two H atoms trapped in an O vacancy in low-density amorphous InGaZnO₄ (ρ = 4.75 g/cm³) (8 sampled sites that can trap electrons, Fermi level at the conduction band minimum) was studied in DFT-HSE06 (remark: a learned potential made the glass; not checked against measurements), where its sites stable in the +2 charge state, as a share of all sites equals 62 % and its sites stable in the 0 charge state, as a share of all sites equals 38 %.

Within DFT-r2SCAN, an O vacancy binding two H atoms in amorphous In-Ga-Zn-O (In:Ga:Zn = 2:1:3) (7 sampled sites that can trap electrons, Fermi level at the conduction band minimum) (remark: a learned potential made the glass; not checked against measurements) is found to have a sites stable in the +2 charge state, as a share of all sites of 100 %.

Within DD-PBE0, an O vacancy holding two H in amorphous In-Ga-Zn oxide (In:Ga:Zn = 4:1:1) (7 sampled sites that can trap electrons, Fermi level at the conduction band minimum) (remark: a learned potential made the glass; not checked against measurements) is found to have a sites stable in the +2 charge state, as a share of all sites of 100 %.

a V_O+2H complex in a-InZnO (In:Zn = 1:2) (7 sampled sites that can trap electrons, Fermi level at the conduction band minimum) was studied in DFT-r2SCAN (remark: a learned potential made the glass; not checked against measurements), where its sites stable in the +2 charge state, as a share of all sites equals 100 %.

an O vacancy binding two H atoms in amorphous In-Ga-Zn-O (In:Ga:Zn = 3:2:1) (8 sampled sites that can trap electrons, Fermi level at the conduction band minimum) was studied in HISS (remark: a learned potential made the glass; not checked against measurements), where its sites stable in the +2 charge state, as a share of all sites equals 100 %.

a V_O+2H complex in a-InZnO (In:Zn = 2:1) (8 sampled sites that can trap electrons, Fermi level at the conduction band minimum) was studied in DFT-HSE06 (remark: a learned potential made the glass; not checked against measurements), where its sites stable in the +2 charge state, as a share of all sites equals 100 %.

Within DFT-HSE06, V_O in a-In₂O₃ (21 sampled sites that can trap electrons, Fermi level at the conduction band minimum) (remark: a learned potential made the glass; not checked against measurements) is found to have a sites stable in the +2 charge state, as a share of all sites of 100 %.